r2SCAN meta-GGA gives LaNi2Ga2 [P4/nmm, no. 129] a spectral reflectance R(λ) at 450 nm of 47 %, a spectral reflectance R(λ) at 550 nm of 57 %, a spectral reflectance R(λ) at 633 nm of 61 % and a spectral reflectance R(λ) at 650 nm of 61 %. r2SCAN meta-GGA gives Mg3Ni2Sn [Fd-3m] a spectral reflectance R(λ) at 450 nm of 62 %, a spectral reflectance R(λ) at 550 nm of 63 %, a spectral reflectance R(λ) at 633 nm of 66 % and a spectral reflectance R(λ) at 650 nm of 68 %. r2SCAN meta-GGA predicts that ScHfCoCu [F-43m] has a spectral reflectance R(λ) at 450 nm of 39 %, a spectral reflectance R(λ) at 550 nm of 48 %, a spectral reflectance R(λ) at 633 nm of 54 % and a spectral reflectance R(λ) at 650 nm of 53 %. r2SCAN meta-GGA gives Rh2FeAl [Fm-3m, no. 225] a spectral reflectance R(λ) at 450 nm of 55 %, a spectral reflectance R(λ) at 550 nm of 56 %, a spectral reflectance R(λ) at 633 nm of 52 % and a spectral reflectance R(λ) at 650 nm of 52 %. r2SCAN meta-GGA gives Ag7In4Ga [C2/m, no. 12] a spectral reflectance R(λ) at 450 nm of 74 %, a spectral reflectance R(λ) at 550 nm of 74 %, a spectral reflectance R(λ) at 633 nm of 74 % and a spectral reflectance R(λ) at 650 nm of 74 %. r2SCAN meta-GGA predicts that Mg2Ni2In3 [C2/m] has a spectral reflectance R(λ) at 450 nm of 59 %, a spectral reflectance R(λ) at 550 nm of 57 %, a spectral reflectance R(λ) at 633 nm of 60 % and a spectral reflectance R(λ) at 650 nm of 61 %. r2SCAN meta-GGA predicts that V6GeAs [Pm-3, no. 200] has a spectral reflectance R(λ) at 450 nm of 60 %, a spectral reflectance R(λ) at 550 nm of 61 %, a spectral reflectance R(λ) at 633 nm of 61 % and a spectral reflectance R(λ) at 650 nm of 60 %. r2SCAN meta-GGA predicts that Mg2Rh5PdB2 [P4/mbm] has a spectral reflectance R(λ) at 450 nm of 53 %, a spectral reflectance R(λ) at 550 nm of 61 %, a spectral reflectance R(λ) at 633 nm of 63 % and a spectral reflectance R(λ) at 650 nm of 63 %. r2SCAN meta-GGA gives Pd2Pt4Cu3 [P3m1, no. 156] a spectral reflectance R(λ) at 450 nm of 62 %, a spectral reflectance R(λ) at 550 nm of 67 %, a spectral reflectance R(λ) at 633 nm of 70 % and a spectral reflectance R(λ) at 650 nm of 70 %. r2SCAN meta-GGA predicts that PdCuAuAl [F-43m, no. 216] has a spectral reflectance R(λ) at 450 nm of 45 %, a spectral reflectance R(λ) at 550 nm of 62 %, a spectral reflectance R(λ) at 633 nm of 82 % and a spectral reflectance R(λ) at 650 nm of 88 %. r2SCAN meta-GGA gives MoRu [C2/m] a spectral reflectance R(λ) at 450 nm of 64 %, a spectral reflectance R(λ) at 550 nm of 65 %, a spectral reflectance R(λ) at 633 nm of 67 % and a spectral reflectance R(λ) at 650 nm of 67 %. r2SCAN meta-GGA predicts that V2MnNi9 [P4/mmm, no. 123] has a spectral reflectance R(λ) at 450 nm of 69 %, a spectral reflectance R(λ) at 550 nm of 69 %, a spectral reflectance R(λ) at 633 nm of 67 % and a spectral reflectance R(λ) at 650 nm of 67 %. r2SCAN meta-GGA gives La5PdAu2 [Pbam, no. 55] a spectral reflectance R(λ) at 450 nm of 52 %, a spectral reflectance R(λ) at 550 nm of 64 %, a spectral reflectance R(λ) at 633 nm of 66 % and a spectral reflectance R(λ) at 650 nm of 66 %. r2SCAN meta-GGA predicts that Ca2Mg3In [R-3m] has a spectral reflectance R(λ) at 450 nm of 56 %, a spectral reflectance R(λ) at 550 nm of 73 %, a spectral reflectance R(λ) at 633 nm of 76 % and a spectral reflectance R(λ) at 650 nm of 75 %. r2SCAN meta-GGA gives Zr5SiBi3 [P63/mcm, no. 193] a spectral reflectance R(λ) at 450 nm of 45 %, a spectral reflectance R(λ) at 550 nm of 51 %, a spectral reflectance R(λ) at 633 nm of 54 % and a spectral reflectance R(λ) at 650 nm of 56 %. r2SCAN meta-GGA predicts that MgCo4Ga11 [P2/m, no. 10] has a spectral reflectance R(λ) at 450 nm of 50 %, a spectral reflectance R(λ) at 550 nm of 49 %, a spectral reflectance R(λ) at 633 nm of 48 % and a spectral reflectance R(λ) at 650 nm of 48 %. r2SCAN meta-GGA gives VW6Mo [Cmmm, no. 65] a spectral reflectance R(λ) at 450 nm of 53 %, a spectral reflectance R(λ) at 550 nm of 55 %, a spectral reflectance R(λ) at 633 nm of 58 % and a spectral reflectance R(λ) at 650 nm of 58 %. r2SCAN meta-GGA predicts that AgAuTe [F-43m, no. 216] has a spectral reflectance R(λ) at 450 nm of 40 %, a spectral reflectance R(λ) at 550 nm of 36 %, a spectral reflectance R(λ) at 633 nm of 34 % and a spectral reflectance R(λ) at 650 nm of 34 %. r2SCAN meta-GGA predicts that Sc6Ni5Al [Cmmm, no. 65] has a spectral reflectance R(λ) at 450 nm of 42 %, a spectral reflectance R(λ) at 550 nm of 37 %, a spectral reflectance R(λ) at 633 nm of 37 % and a spectral reflectance R(λ) at 650 nm of 37 %. r2SCAN meta-GGA predicts that LaRh3Bi [Imma, no. 74] has a spectral reflectance R(λ) at 450 nm of 51 %, a spectral reflectance R(λ) at 550 nm of 56 %, a spectral reflectance R(λ) at 633 nm of 58 % and a spectral reflectance R(λ) at 650 nm of 58 %. r2SCAN meta-GGA predicts that SrMg6In2 [P4/mmm, no. 123] has a spectral reflectance R(λ) at 450 nm of 74 %, a spectral reflectance R(λ) at 550 nm of 75 %, a spectral reflectance R(λ) at 633 nm of 75 % and a spectral reflectance R(λ) at 650 nm of 75 %. r2SCAN meta-GGA gives ScAg8Zn4 [I4/mmm, no. 139] a spectral reflectance R(λ) at 450 nm of 63 %, a spectral reflectance R(λ) at 550 nm of 72 %, a spectral reflectance R(λ) at 633 nm of 72 % and a spectral reflectance R(λ) at 650 nm of 74 %. r2SCAN meta-GGA gives Ni2RuIrAl4 [R-3m, no. 166] a spectral reflectance R(λ) at 450 nm of 40 %, a spectral reflectance R(λ) at 550 nm of 48 %, a spectral reflectance R(λ) at 633 nm of 51 % and a spectral reflectance R(λ) at 650 nm of 51 %. r2SCAN meta-GGA predicts that Zr5Rh4Cu [P4/mmm] has a spectral reflectance R(λ) at 450 nm of 32 %, a spectral reflectance R(λ) at 550 nm of 47 %, a spectral reflectance R(λ) at 633 nm of 60 % and a spectral reflectance R(λ) at 650 nm of 61 %. r2SCAN meta-GGA predicts that SrAu4Ge2 [C2/m] has a spectral reflectance R(λ) at 450 nm of 56 %, a spectral reflectance R(λ) at 550 nm of 58 %, a spectral reflectance R(λ) at 633 nm of 58 % and a spectral reflectance R(λ) at 650 nm of 58 %. r2SCAN meta-GGA predicts that Sc3MgRu2 [P4/mmm, no. 123] has a spectral reflectance R(λ) at 450 nm of 46 %, a spectral reflectance R(λ) at 550 nm of 47 %, a spectral reflectance R(λ) at 633 nm of 50 % and a spectral reflectance R(λ) at 650 nm of 51 %. r2SCAN+rVV10 gives YSe3 [Cmcm] a spectral reflectance R(λ) at 450 nm of 37 %, a spectral reflectance R(λ) at 550 nm of 67 %, a spectral reflectance R(λ) at 633 nm of 69 % and a spectral reflectance R(λ) at 650 nm of 69 %. r2SCAN+rVV10 gives SrCaY2Se4 [P2/m, no. 10] a spectral reflectance R(λ) at 450 nm of 9 %, a spectral reflectance R(λ) at 550 nm of 5 %, a spectral reflectance R(λ) at 633 nm of 22 % and a spectral reflectance R(λ) at 650 nm of 29 %. r2SCAN meta-GGA predicts that SrGa2Ge2 [Pnma] has a spectral reflectance R(λ) at 450 nm of 59 %, a spectral reflectance R(λ) at 550 nm of 56 %, a spectral reflectance R(λ) at 633 nm of 52 % and a spectral reflectance R(λ) at 650 nm of 51 %. r2SCAN meta-GGA predicts that Ti3TaRu4 [I4/mmm, no. 139] has a spectral reflectance R(λ) at 450 nm of 63 %, a spectral reflectance R(λ) at 550 nm of 57 %, a spectral reflectance R(λ) at 633 nm of 56 % and a spectral reflectance R(λ) at 650 nm of 55 %. r2SCAN meta-GGA gives La2MgPd3P4 [P-4m2] a spectral reflectance R(λ) at 450 nm of 42 %, a spectral reflectance R(λ) at 550 nm of 43 %, a spectral reflectance R(λ) at 633 nm of 41 % and a spectral reflectance R(λ) at 650 nm of 40 %. r2SCAN meta-GGA predicts that FeB-type LaCu has a spectral reflectance R(λ) at 450 nm of 49 %, a spectral reflectance R(λ) at 550 nm of 62 %, a spectral reflectance R(λ) at 633 nm of 64 % and a spectral reflectance R(λ) at 650 nm of 65 %.